DFT results

Cu(111) (clean surface), Br atom (bonded to Ti, and to 2 Cu of the surface; one of 2 alike) of intact adsorbed TiBr4, adsorbed at a surface density of 1.14 × 10¹⁴ per cm² / r2SCAN+rVV10 / bond length Br-Ti: 2.56 Å / bond length Br-Cu (to the surface): 2.67 Å / height above the adsorbate-free surface's top heavy atom: 2.4 Å